{"formula": "interstitial O near the interface of Al2SiO5 on GaN(0001)", "case": "4.6 Å into the amorphous Al2SiO5 from interface 2, the N face, (000-1), of GaN against Al2SiO5, bonded to 2 Al + 1 O at charge 0, bonded to 2 Al at charge -2", "xc": "HSE", "remark": "one site in one model; shallow levels aren't counted; includes a wider rearrangement of the stack; the defect moves or rebonds away from this site; its depth differs with its charge", "stable defect charge at E_F − E_V = 0, with E_V that of GaN [e]": 0.00, "stable charge state for the Fermi level at the GaN conduction band minimum [e]": -2}
{"formula": "C_N centre near the interface of Al2O3-capped GaN(0001)", "case": "Ga-face GaN(0001)/Al2O3, interface no. 1, 1.5 Å on the GaN side", "xc": "r²SCAN", "remark": "one site in one model; shallow levels aren't counted; includes a wider rearrangement of the stack; its depth differs with its charge", "stable defect charge at E_F − E_V = 0, with E_V that of GaN [e]": 3, "stable charge state for the Fermi level at the GaN conduction band minimum [e]": -1}
{"formula": "a Ga dangling bond (backed by three N) with added O near the interface of SiO2 on the polar faces of GaN", "case": "0.7 Å into the GaN from interface 1, the Ga face, (0001), of GaN against SiO2", "xc": "TASK", "remark": "one site in one model; shallow levels aren't counted; a lower structure may be missing; the passivant also bonds to other atoms", "stable defect charge at E_F − E_V = 0, with E_V that of GaN [e]": 1, "stable charge state for the Fermi level at the GaN conduction band minimum [e]": -1}